Computed values

At the PBEsol level, RhCuAl [#216] (remark: without LO-TO splitting) shows a highest phonon wavenumber at q = 0 (without LO–TO splitting) of 285 cm^-1.

According to PBEsol, TaAl3 [I4/mmm] (on the lattice of VAl3) has an avg. NN distance rNN of 2.644 Å and an average Ta-site bond length (12 nearest neighbors) of 2.737 Å.

According to PET-OMAD-S (machine-learned potential), ZrVC₂ [#123] has a volume of 10.8 Å³/atom.

According to r2SCAN, ZrMoSi₂ [#166] (keeping the ZrTaSi₂ lattice) has a Debye temperature from elastic wave velocities of 377.8 K.